compound, system, theory, remark, result
amorphous SiO2 with 4.1 OH groups/nm², "N atom (in a molecule with no bond to the surface; bonded to 2 C; accepting an H bond from O) of intact adsorbed imidazole, coverage 0.69 per nm²", r²SCAN ΔSCF on r²SCAN+rVV10 geometries, "not checked against measurements; one small patch, and a learned potential made the glass; the surface is metastable, as it has a lower form", core-level N 1s binding-energy shift (relative to N bonded to 2 C in gaseous imidazole) 0.29 eV; initial-state part of the N 1s shift (relative to N bonded to 2 C in gaseous imidazole) 1.21 eV; final-state (screening) part of the N 1s shift (relative to N bonded to 2 C in gaseous imidazole) -0.92 eV
hydroxylated m-HfO2(-111) with terminal and bridging OH coverages of 2.3 and 2.3 nm⁻², "N atom (in C6H18HfN3O3; bonded to 2 C and Hf) of the adsorbed product of the step O-Hf(NMe2)3* + O3 → O-Hf(NMe2)2(NMeCH2-OOOH)* (earlier: Hf(NMe2)4 binds at O-H and loses NMe2 as HNMe2), coverage 0.76 per nm²", PBEsol ΔSCF on r²SCAN+rVV10 geometries, not checked against measurements; the product may have lower forms, N 1s core-level shift with respect to N bound to 2 C and Hf in gas-phase Hf(NMe2)4 -0.58 eV
β-N4Si3, "Al-O pair (Al_{Si}–O_{N}), charge 0, on the N site with 3 Si at 1.73 Å, atom: N with 2 Si at 1.69 to 1.70 Å and 1 Al at 1.81 Å, 1.8 Å from the defect", r²SCAN ΔSCF, such values missed their lab check, "N 1s BE shift referenced to the same crystallographic site in the pristine host -0.76 eV; N 1s core-level shift with respect to the site-averaged pristine bulk value -0.66 eV; N 1s BE shift due to initial-state effects, relative to the same lattice site in the pristine bulk -0.80 eV; final-state term of the N 1s CLS (referenced to the equivalent site in the defect-free bulk) 0.04 eV"
"Si(100)-(2×1), with one Cl on each dimer atom", "N atom (bonded to 2 Si of the surface) of reacted NF3 (split into N (on Si) and 3 × F (on Si)), coverage 0.85 per nm²", HSE06 ΔSCF on r²SCAN+rVV10 geometries, not checked against measurements; other products may be lower, XPS chemical shift of N 1s vs. N bonded to 3 F in NF3(g) -13.22 eV
SiO2 on Si3N4, N atom (bonded to 3 Si at 1.71 to 1.74 Å; 4.6 Å from the defect's centre; 1.8 Å into the amorphous Si3N4 from the interface) at an O vacancy (charge 0; 1.4 Å into the amorphous SiO2 from the interface) in a stack, r²SCAN ΔSCF on HSE06 geometries, atoms' shifts narrowly missed their lab check; one small model of the interface; atoms move off their sites, N 1s BE shift vs. the same atom without the defect -0.20 eV
bare NiAl (110) substrate, "N atom (bonded to H and 2 C, and to Al of the surface) of intact adsorbed HNEt2, coverage 1.08 per nm²", PBEsol ΔSCF on r²SCAN+rVV10 geometries, not checked against measurements, "core-level N 1s binding-energy shift (relative to N bonded to H and 2 C in gaseous HNEt2, after adding the adsorbate-free surface's work function) 0.31 eV"
"Ru(0001), with a quarter layer of O in hcp hollows (2×2)", "N atom (bonded to 2 C and Si, and to Ru of the surface) of intact adsorbed SiH3(NMe2), coverage 0.99 per nm²", PBEsol ΔSCF on r²SCAN+rVV10 geometries, "not checked against measurements; at best metastable, as a reacted form is lower", "core-level N 1s binding-energy shift (relative to N bonded to 2 C and Si in gaseous SiH3(NMe2), after adding the adsorbate-free surface's work function) -0.01 eV"